DFT results

crystal & symmetry & case & functional & remark & ω_max(Γ) [1/cm] \\
\hline
Sr3Ag2Mg2P4 & P-3m1 & - & r²SCAN & without LO-TO splitting & 345 \\
ordered In0.2Al0.8P & R3m & external pressure of 4.5 GPa & HSE06 & without LO-TO splitting & 504 \\
CaAl2Te4 & Cccm & - & r²SCAN & without LO-TO splitting & 362 \\
ordered Ga0.25Al0.75Sb & P3m1 & - & r²SCAN & without LO-TO splitting & 329 \\
Y3CuIn2Al3 & P-62m & - & PBEsol & without LO-TO splitting & 297 \\
LiSrCuF6 & P312 & +1.5% uniaxial strain along [1-100] & SevenNet-0 (machine-learned potential) & without LO-TO splitting & 436 \\
Mg5Ti3 & I4/mmm & - & PET-OMAD-S (machine-learned potential) & without LO-TO splitting & 297 \\
NbBSe & R-3m & +1.5% uniaxial deformation along [1-100], cell otherwise fixed & r2SCAN+D3(BJ) & without LO-TO splitting & 664 \\